Calculated properties

When an unsupported Ø 1 nm nanowire with [001] axial orientation, made of TiSi2 (Fddd, No. 70) (with a the shortest axis and c the longest, 48 atoms per repeat, as Ti16Si32) is calculated with RPBE on rescaled r2SCAN geometries (remark: not checked against measurements; partly reconstructed from the ideal cut), the excess energy over the bulk crystal (0 K) is 0.592 eV/atom and the excess energy per nominal surface area (0 K) is 1.66 J/m².

We ran r2SCAN+rVV10 on the reaction OH* + AcOH → OAc* + H2O (AcOH = acetic acid) on a-MoO3 with 4.1 OH/nm² (Mo native oxide model) (1.46 nm² cell) (remark: one patch of a glass that a learned potential made) and found that its H-O distance at the transition state (a bond that the reaction forms) is 1.28 Å, its Mo-O distance at the transition state (a bond that the reaction forms) is 2.06 Å, its O-H distance at the transition state (a bond that the reaction breaks) is 1.12 Å, its Mo-O distance at the transition state (a bond that the reaction breaks) is 2.03 Å, its lower bound on the transition state's imaginary frequency is 136 cm-1 and its zero-point correction to the transition-state energy (relative to the separated reactants) is -0.02 eV.